Computed values

Sr$_{3}$PdO$_{4}$ (space group #47) | DFT (r2SCAN) | shear modulus: 62 GPa | Young's modulus: 156 GPa
LiPt$_{2}$Zn (space group #225) | DFT (r2SCAN) | density: 14.39 g/cm³ | energy above competing phases: 7 meV/atom | cohesive energy: 4.24 eV/atom | states at Fermi level: 0.28 per eV per atom
LaCeN$_{2}$ (space group #166) | DFT (r2SCAN) | bulk modulus: 120 GPa
Ta$_{6}$V$_{8}$Ge$_{3}$C$_{10}$As$_{3}$ (space group #6) | DFT (r2SCAN) | bulk modulus: 222 GPa
Hf3TiC4 (space group R-3m), (01-18) surface, slab: large | learned potential, on a structure that it relaxed and DFT didn't | adsorption energy of H by a learned potential, on a structure that it relaxed and DFT didn't: -0.70 eV | adsorption energy of N by a learned potential, on a structure that it relaxed and DFT didn't: -0.19 eV | adsorption energy of H less that of N by a learned potential, on a structure that it relaxed and DFT didn't: -0.50 eV
Cd$_{4}$B$_{6}$O$_{13}$ (space group #217) | DFT (r2SCAN) | density: 5.04 g/cm³ | energy above competing phases: 24 meV/atom | cohesive energy: 5.56 eV/atom
V$_{6}$WSe$_{10}$S$_{4}$ (space group #146) | r2SCAN+rVV10 (remark: the magnetic order is undecided) | net magnetic moment: 0.28 μB/atom
InSn$_{2}$I$_{5}$ (space group #63) | DFT (r2SCAN) | density: 4.31 g/cm³ | energy above competing phases: 46 meV/atom | cohesive energy: 2.39 eV/atom